DFT results

formula	symmetry	system	functional	remark	result
GaAl₂N₂P	#156	-2.25% [112̄0] uniaxial strain	r²SCAN	-	average DOS within approximately ±0.2 eV of the Fermi level 0.065 states/eV per atom; ΔE vs. the undeformed cell 4.012 meV atom⁻¹; σ (uniaxial, tension positive) -4.333 GPa
CaRhCoP₂	#119	-	HSE06	doubtful: the cell's symmetry or starting geometry may have kept it from a lower structure	average DOS within approximately ±0.2 eV of the Fermi level 0.310 states/eV per atom; spin polarization P close to the Fermi level 14.18 %; largest atomic spin magnetic moment 1.522 μB
In₅N₃P₂	#166	-	optPBE-vdW	doubtful	average DOS within approximately ±0.2 eV of the Fermi level 0.255 states/eV per atom
ordered Ba₀.₅Sr₀.₅F	#166	-1.5% biaxial strain parallel to (0001)	BLYP	-	average DOS within approximately ±0.2 eV of the Fermi level 0.267 states/eV per atom; avg. Fermi velocity v_F 2.709 10⁵ m/s; ΔE vs. the undeformed cell 2.955 meV atom⁻¹; mean biaxial stress (tension positive) -1.060 GPa